Calculated properties

Crystal	Space group	Method	Remark	Result
tetragonal SrBaAg2Sb2	P-4m2	HSE06	without LO-TO splitting	highest zone-center phonon 151 cm⁻¹
GaAlB2P4	Amm2	PBEsol	-	lowest optical phonon at the zone centre (negative if imaginary) 99.82 cm⁻¹